DFT (r2SCAN) predicts that Cs2LiAgF6 (P-3m1) has a n(Cs 5p) per atom summed over filled states of 5.9, an occupied Cs 5p band center relative to the valence band maximum of -5.30 eV, a n(Ag 4d) per atom summed over filled states of 8.9, an occupied Ag 4d band center relative to the valence band maximum of -3.63 eV, a n(F 2p) per atom summed over filled states of 5.7 and an occupied F 2p band center relative to the valence band maximum of -2.15 eV.
r2SCAN+U predicts that Cs4Ni3O6 (P-1) has a hole band mass in a direction inclined at 17° to [100] of 3.4 mₑ, a m$_h$* (16° from c*) of 4.7 mₑ and a hole effective mass m$_h$* at 8° from the b* axis of 16 mₑ.
r2SCAN+U gives rhombohedral Fe2 O12 P3 Sn1 (R$\bar{3}$c) a band gap pressure coefficient of 4.4 meV/GPa, a computed band gap volume deformation potential of -0.59 eV, a computed logarithmic volume derivative of the minimum direct bandgap of -0.79 eV, a logarithmic derivative of the magnetic moment with respect to volume of 0.14 and a bulk modulus B of 134 GPa.
r2SCAN+U+rVV10 shifted to the HSE06 gap gives monoclinic CH$_{10}$Cl$_3$MnNO$_2$ (P2$_1$/c) a static refractive index n(0) of 1.63, a high-frequency dielectric constant of 2.67, a n(589 nm) of 1.65, a double refraction at long wavelengths of 0.056, a Δn(589 nm) of 0.060 and a constringence of 51.
DFT (r2SCAN) predicts that Na5NbO5 (C2/c) has a shortest Nb–O distance of 1.89 angstrom and a shortest Na–O distance of 2.27 angstrom.
r2SCAN+rVV10 gives monoclinic Ag1 Cu1 Ga2 Se2 Te2 (C2) a n(Ag 4d) per atom summed over filled states of 9.9, an occupied Ag 4d band center relative to the valence band maximum of -3.91 eV, a n(Cu 3d) per atom summed over filled states of 9.8, an occupied Cu 3d band center relative to the valence band maximum of -1.91 eV, a n(Ga 4s) per atom summed over filled states of 1.1 and an occupied Ga 4s band center relative to the valence band maximum of -7.48 eV.
DFT (r2SCAN) predicts that SrPd7Bi2P2 (C2/m) has a PDOS(E$_F$) of strontium 4d orbitals per eV per atom of Sr of 0.27, a PDOS(E$_F$) of palladium 4d orbitals per eV per atom of Pd of 0.26, a PDOS(E$_F$) of bismuth 6s orbitals per eV per atom of Bi of 0.075, a PDOS(E$_F$) of bismuth 6p orbitals per eV per atom of Bi of 0.46 and a PDOS(E$_F$) of phosphorus 3p orbitals per eV per atom of P of 0.47.
DFT (r2SCAN) predicts that cubic Pt1 Ru1 Zn1 Zr1 (F$\bar{4}$3m) has a DOS(E$_F$) of 0.10 per eV per atom.
DFT (r2SCAN) predicts that tetragonal Au2 Ti5 V1 (P$\bar{4}$m2) has a main component V$_{zz}$ of the EFG tensor at V of 3.23 ×10²¹ V/m², a η$_Q$(V) of 0.04, a V quadrupolar coupling constant C$_Q$ (absolute value) of 4.06 MHz and a highest NQR transition frequency for V of 0.870 MHz.
DFT (r2SCAN) predicts that KFePt3O8 (Cm) has a largest local spin moment inside an integration sphere of 3.80 μB.
DFT (r2SCAN) gives HfTiCo2Cu2Al2 (P-4m2) a shear modulus G of 83.3 GPa, a Young's modulus E of 211 GPa, a Poisson's ratio of 0.27, a density of 8.00 g/cm^3, a bulk modulus B of 151 GPa and an A$_U$ of 0.56.
DFT (r2SCAN) gives tetragonal Ag1 Cs1 F3 (I4/mcm) an effective mass of conduction electrons within the a–b plane of 4.7 mₑ and an electron effective mass along [001] of 0.26 mₑ.
DFT (r2SCAN) gives orthorhombic Ir1 Ni1 Si1 (Pnma) an optical absorption per unit volume of a small spherical particle in water between 400 and 700 nm of 14 μm²/μm³ and an optical absorption per unit volume of a small spherical particle in water between 700 and 1350 nm of 4.1 μm²/μm³.
DFT (r2SCAN) predicts that tetragonal Co2 Fe1 Ga3 (P4/mmm) has a magnetization M of 0.00 μB/atom.
DFT (r2SCAN) gives monoclinic Al2 Au5 (C2/c) a main component V$_{zz}$ of the EFG tensor at Al of -1.18 ×10²¹ V/m², a η$_Q$(Al) of 0.78, an Al quadrupolar coupling constant C$_Q$ (absolute value) of 4.17 MHz and a highest NQR transition frequency for Al of 1.14 MHz.
DFT (r2SCAN) predicts that orthorhombic Ga3 Pd1 Sc2 (Fmmm) has a spectral width of the indefinite-permittivity range of 0.00 eV and a mean imaginary part of the interband dielectric function from 800 to 2500 nm of 21.